Calculated properties

K2MnTe2 (Ibam), Sb substituting for Te, 25% Sb by revPBE → total magnetic moment per cell 9 Bohr magnetons, largest single-site spin moment (m_max) 4.369 Bohr magnetons
tetragonal NaKCl2 (P4/mmm), neutral Na monovacancy (VNa), 32-atom supercell by r2SCAN meta-GGA → total magnetic moment per cell 0.920 Bohr magnetons, largest single-site spin moment (m_max) 0.062 Bohr magnetons
orthorhombic GaAl4P5 (Imm2), neutral Al monovacancy (VAl) (site 1 of 2), 30-atom supercell by DFT-LDA (remark: doubtful) → total magnetic moment per cell 0.002 Bohr magnetons, largest single-site spin moment (m_max) 0.000 Bohr magnetons
tetragonal HfZr3O8 (I-42m), neutral Zr monovacancy (VZr) (site 1 of 2), 24-atom supercell by DFT (PBEsol) → total magnetic moment per cell 0.020 Bohr magnetons, largest single-site spin moment (m_max) 0.043 Bohr magnetons
tetragonal bismuth oxybromide (P4/nmm), neutral Br monovacancy (VBr), 24-atom supercell by HSEsol (remark: doubtful) → total magnetic moment per cell 0.250 Bohr magnetons, largest single-site spin moment (m_max) 0.007 Bohr magnetons
trigonal In3GaTeSe3 (P3m1), Ge replacing Ga (GeGa) (site 2 of 2), with 16.7% germanium by PBE+D3(BJ) (remark: doubtful) → total magnetic moment per cell 0.251 Bohr magnetons, largest single-site spin moment (m_max) 0.041 Bohr magnetons
orthorhombic SnSiO4 (Cmmm), neutral Si monovacancy (VSi), +0.8% biaxial strain in the (001) plane ({001} in the parent tetragonal cell), 24-atom supercell by rSCAN → total magnetic moment per cell 4 Bohr magnetons, largest single-site spin moment (m_max) 0.548 Bohr magnetons
rutile MgF2 (P42/mnm), neutral F interstitial, 24-atom cell by DFT-LDA → total magnetic moment per cell 1 Bohr magnetons, largest single-site spin moment (m_max) 0.411 Bohr magnetons
rhombohedral GaAl3O6 (R3), neutral Ga monovacancy (VGa), 40-atom supercell by r2SCAN meta-GGA → total magnetic moment per cell 3 Bohr magnetons, largest single-site spin moment (m_max) 0.502 Bohr magnetons
beta-silicon nitride (P63/m), neutral N monovacancy (VN) (site 2 of 2), 28-atom supercell by DFT (PBEsol) (remark: doubtful) → total magnetic moment per cell 0.470 Bohr magnetons, largest single-site spin moment (m_max) 0.064 Bohr magnetons
ScGaN2 (R-3m), Cd substituting for Ga, 1 in 7 by DFT (PBE) (remark: doubtful) → total magnetic moment per cell 0.300 Bohr magnetons, largest single-site spin moment (m_max) 0.026 Bohr magnetons
FeSi-type cobalt monosilicide, neutral Si monovacancy (VSi), 32-atom supercell by DFT (PBEsol) (remark: doubtful: the moment doesn't fit the electron count, so bands are partly filled on this k-mesh) → total magnetic moment per cell 2.669 Bohr magnetons, largest single-site spin moment (m_max) 0.237 Bohr magnetons